r2SCAN run on Ba₂Ca(BO₃)₂ (C2/m) finished: number of electrons in occupied 5p states per Ba atom = 5.9, band center ε_5p − E_VBM of occupied Ba states = -10.63 eV, number of electrons in occupied 2p states per B atom = 1.1, band center ε_2p − E_VBM of occupied B states = -3.84 eV, number of electrons in occupied 2p states per O atom = 5.2, band center ε_2p − E_VBM of occupied O states = -2.19 eV
r2SCAN+rVV10 run on CsNaZnI₄ (P2₁/m) finished: number of electrons in occupied 5p states per Cs atom = 6.0, band center ε_5p − E_VBM of occupied Cs states = -7.56 eV, number of electrons in occupied 3d states per Zn atom = 10, band center ε_3d − E_VBM of occupied Zn states = -6.10 eV, number of electrons in occupied 5p states per I atom = 5.6, band center ε_5p − E_VBM of occupied I states = -1.31 eV